M06-SX predicts that the neutral As vacancy (next to 4 Al) in InAl5As6 (C2) (48 atoms per supercell) has a computed largest Eg near the Fermi energy of 1.025 eV, a computed E_LUMO − E_HOMO of 0.629 eV, a total spin magnetic moment of the cell of 1 μ_B and a largest local magnetic moment (spin contribution) of 0.083 μ_B.
SCAN+rVV10 gives the neutral N interstitial in SrAg3Al2 (Cmcm) (24 atoms per supercell) a mean density of states in a window of roughly ±0.4 eV centred on EF of 0.327 states/eV per atom.